* InAl₃Ti₁₂N₄ [Im3̄m, #229]: DFT (PBE) (remark: doubtful: the cell and its end members may not have kept one structure) formation energy referenced to the Pm3̄m phases of Ti₃AlN and Ti₃InN 1.006 meV atom⁻¹